Calculated properties

HSE06 ΔSCF on r²SCAN+rVV10 geometries predicts that an F atom (in F4W; bonded to W, and to Zn of the surface) of the adsorbed product of the step WF5* → WF4* + F* (earlier: WF6 dissociates at its bond to F) on bare w-ZnO(101̄0) (adsorption density 0.75 nm⁻²) (remark: not checked against measurements; the product may have lower forms; less sure, as electrons probably drifted into a level that the hole pulls down) has a F 1s core-level shift (CLS) from the line of F bound to W in gas-phase WF₆ of -3.18 eV.

PBEsol ΔSCF on r²SCAN+rVV10 geometries predicts that an F atom (in C4F5; bonded to C; F-C 1.36 Å; one of 4 alike) of reacted hexafluorobutadiene (split into C5H3F5 (with CH3 from the slab, with no bond to the surface) and F (on Si)) on amorphous SiO₂ surface with Si-CH₃ species at an areal density of 4.1 nm⁻² (adsorption density 0.69 nm⁻²) (remark: not checked against measurements; one small patch, and a learned potential made the glass; other products may be lower) has a F 1s core-level shift vs. gas-phase C₄F₆ (F bonded to C, F–C bond length 1.31 Å) of -2.62 eV.

r²SCAN ΔSCF on r²SCAN+rVV10 geometries gives an F atom (bonded to La of the surface; accepting 3 H bonds from O) of reacted XeF2 (split into Xe (with no bond to the surface) and 2 × F (on La)) on hydroxylated hexagonal La2O3(0001), with 10.0 OH per nm² (coverage 0.83 per nm²) (remark: not checked against measurements; one of several forms of this termination; the surface is metastable, as it has a lower form; other products may be lower; a little less sure, as it converged slowly) a F 1s core-level shift (CLS) from the line of F bound to Xe in gas-phase XeF₂ of -4.78 eV and a final-state relaxation contribution to the F 1s chemical shift from fluorine bonded to xenon in the free XeF₂ molecule of -0.99 eV.

PBEsol ΔSCF on r²SCAN geometries predicts that Al on Zr's site next to F on O's site in HfZrO4 (Pc) (polar orthorhombic phase, Hf and Zr in alternate (001) planes, charge -2, on the O site with 2 Zr at 2.04 to 2.16 Å and 1 Hf at 2.13 Å, atom: F with 1 Al at 1.92 Å, 1 Hf at 2.40 Å and 1 Zr at 2.47 Å, part of the defect) (remark: such values missed their lab check, which had only other elements) has a F 1s BE shift referenced to the fluorine-on-oxygen defect with charge +1 of -1.19 eV.

r²SCAN ΔSCF on r²SCAN+rVV10 geometries gives an F atom (bonded to C; one of 4 alike) of intact adsorbed hexafluorobutadiene on bare TiN(100) (coverage 0.86 per nm²) (remark: not checked against measurements; partly dissociated, with a bond stretched by over 18%; at best metastable, as a reacted form is lower) a ΔE_B(F 1s) + Φ(adsorbate-free surface), relative to the average over 4 F bonded to C in gaseous C₄F₆ of -4.63 eV, an initial-state part of the F 1s shift (relative to F bonded to C in gaseous C4F6, a mean over 4 such atoms, after adding the adsorbate-free surface's work function) of -2.23 eV and a final-state (screening) part of the F 1s shift (relative to F bonded to C in gaseous C4F6, a mean over 4 such atoms, after adding the adsorbate-free surface's work function) of -2.40 eV.

r²SCAN ΔSCF on r²SCAN+rVV10 geometries gives an F atom (bonded to Mo; F-Mo 1.84 Å; one of 2 alike) of intact adsorbed MoF6 on clean anatase TiO₂(101) surface (adsorption density 0.86 nm⁻²) (remark: not checked against measurements; at best metastable, as a reacted form is lower) a F 1s core-level shift (CLS) from the line of F bound to Mo in gas-phase MoF₆ of -2.83 eV, an initial-state contribution to the F 1s core-level shift relative to F bonded to Mo in gas-phase MoF₆ of -1.24 eV and a final-state relaxation contribution to the F 1s chemical shift from fluorine bonded to molybdenum in the free MoF₆ molecule of -1.59 eV.

PBEsol ΔSCF on r²SCAN+rVV10 geometries predicts that an F atom (bonded to 2 Hf of the surface) of reacted HF (split into F (on Hf) and H (on N)) on aminated monoclinic HfO2(001), with 3.8 bridging NH2 and 3.8 bridging OH per nm² (coverage 0.95 per nm²) (remark: not checked against measurements; the surface is metastable, as it has a lower form; other products may be lower) has a F 1s core-level shift (CLS) from the line of F bound to H in gas-phase HF of -5.02 eV.

PBEsol ΔSCF on r²SCAN+rVV10 geometries gives an F atom (bonded to Pt of the surface; one of 2 alike) of reacted F2 (split into 2 × F (on Pt)) on clean Pt(111) (adsorption density 0.94 nm⁻²) (remark: not checked against measurements; other products may be lower) a F 1s XPS BE shift (ref. F bonded to F in F₂ gas, adsorbate-free surface WF added) of -9.57 eV.

PBEsol ΔSCF on r²SCAN+rVV10 geometries predicts that an F atom (in ClF; bonded to Cl) of reacted ClF3 (split into ClFO (with O from the slab, with no bond to the surface) and 2 × F (on Al)) on amorphous Al₂O₃ surface with OH at an areal density of 7.2 nm⁻² (adsorption density 0.90 nm⁻²) (remark: not checked against measurements; one small patch, and a learned potential made the glass; the surface is metastable, as it has a lower form; other products may be lower; less sure, as electrons probably drifted into a level that the hole pulls down) has a F 1s CLS relative to gas-phase ClF₃ (F bonded to Cl, averaged over 3 atoms) of -2.56 eV.

r²SCAN ΔSCF predicts that a Si antisite on the C site paired with F in an interstitial position in 4H-SiC (4H polytype, charge +3, on the C site with 4 Si at 1.89 Å, atom: F with 2 Si at 1.72 to 1.74 Å, part of the defect) (remark: such values missed their lab check, which had only other elements) has a F 1s BE shift referenced to the fluorine-on-carbon defect with charge +1 of 1.12 eV, an initial-state contribution to the F 1s core-level shift relative to substitutional F on the C site in charge state +1 of 1.01 eV and a F 1s XPS shift due to final-state effects (referenced to fluorine substituting for carbon in the +1 charge state) of 0.11 eV.

r²SCAN ΔSCF on r²SCAN+rVV10 geometries predicts that an F atom (in HF, which has no bond to the surface; bonded to H; donating an H bond to F) of reacted F2 (split into HF (with H from the slab, with no bond to the surface) and F (on Ge)) on H–Ge(100)(2×1) with one Ge–H bond per dimer atom (adsorption density 0.78 nm⁻²) (remark: not checked against measurements; other products may be lower) has a BE(F 1s) − BE(F 1s, F bonded to F in F₂ gas) of -6.10 eV, a fluorine 1s binding energy shift excluding final-state relaxation (measured from F bonded to one neighbouring F in F₂ vapour) of -4.00 eV and a F 1s final-state shift with respect to F bound to F in gas-phase F₂ of -2.10 eV.

PBEsol ΔSCF on r²SCAN+rVV10 geometries predicts that an F atom (in ClF, which has no bond to the surface; bonded to Cl; accepting an H bond from N) of reacted ClF3 (split into ClF2 (with no bond to the surface) and F (on N)) on (0001)-oriented β-Si₃N₄ with surface concentrations of 6.0 × 10¹⁴ NH₂/cm² and 6.0 × 10¹⁴ NH/cm² (adsorption density 0.67 nm⁻²) (remark: not checked against measurements; other products may be lower; less sure, as electrons probably drifted into a level that the hole pulls down) has a F 1s CLS relative to gas-phase ClF₃ (F bonded to Cl, averaged over 3 atoms) of -4.68 eV.